- monoclinic Br12 Os1 Se2 in C2/m, monoclinic, osmium-189 Mössbauer spectra: r2SCAN+rVV10 osmium isomer shift δIS (rel. to Ir-189 source) 0.93 mm/s
- monoclinic Ba1 Bi1 Pt2 Sn1 in P21/m, monoclinic: r2SCAN+rVV10 ħω_p 4.27 eV, RMS Fermi velocity 6.28 ×10⁵ m/s, ρ0 × λ 17.7 ×10⁻¹⁶ Ω m², minimum plasma frequency 3.43 eV, maximum plasma frequency 4.70 eV, resistivity × MFP along the best axis 14.5 ×10⁻¹⁶ Ω m²
- tetragonal Mn1 Si2 Ti2 in P4/mbm, tetragonal: r²SCAN interband ε2 at 0.5 eV 44, interband ε2 at 0.75 eV 35, interband ε2 at 1 eV 33, interband ε2 at 1.25 eV 31, interband ε2 at 1.5 eV 26, interband ε2 at 2 eV 18
- orthorhombic Ba3 N4 W1 in Pbca, orthorhombic: r²SCAN main component Vzz of the EFG tensor at W -8.64 ×10²¹ V/m², W-site field-gradient asymmetry parameter 0.65
- trigonal Hg1 I6 Np2 in P-31m, trigonal, neptunium-237 Mössbauer spectra: r2SCAN+rVV10 Np isomer shift δ (vs. NpAl2) 27 mm/s
- CuP2 in P21/c: r2SCAN shifted to the HSE06 gap RI at 589 nm (18° from the c axis) 4.25, refractive index at 589 nm for light polarized at 40° to a 4.53, b-axis refractive index at 589 nm 4.59
- rhombohedral Ca1 O2 V1 in R-3m, rhombohedral: HSE06 max. abs. magnetic moment per V atom (within atomic spheres) 2.22 Bohr magnetons
- tetragonal Ba1 Pt1 Sn2 Zn1 in P4/nmm, tetragonal: r²SCAN Ba-5d N(EF) per eV per Ba atom 0.37, Pt-5d N(EF) per eV per Pt atom 0.25, Zn-3d N(EF) per eV per Zn atom 0.008, Sn-5s N(EF) per eV per Sn atom 0.047, Sn-5p N(EF) per eV per Sn atom 0.44